DFT results

## a-Ga-Zn-O (cation ratio Ga:Zn = 1:5), Zn atom (bonded to 4 O; 3.63 Å from the defect) at an O vacancy holding one H (charge +1; as H on metal; the missing O was bonded to 5 Zn; nearest metals Zn at 1.9 Å, Zn at 2.3 Å, Zn at 2.3 Å, Zn at 2.4 Å and Zn at 2.7 Å)
r2SCAN results
remark: such values missed their lab check; a learned potential made the glass
⁶⁷Zn NQCC (C_Q): -11.1 MHz
electric field gradient asymmetry parameter: 0.60

## a-Ga-Zn-O (cation ratio Ga:Zn = 1:2), Zn atom (bonded to 4 O; 3.43 Å from the defect) at interstitial H (charge -1; as H on metal; nearest metals Zn at 1.6 Å, Zn at 1.7 Å, Zn at 2.0 Å, Zn at 2.7 Å and Zn at 3.4 Å)
HSE06 on r2SCAN geometries results
remark: such values missed their lab check; a learned potential made the glass; usually not the lowest form at this charge
⁶⁷Zn NQCC (C_Q): 20.9 MHz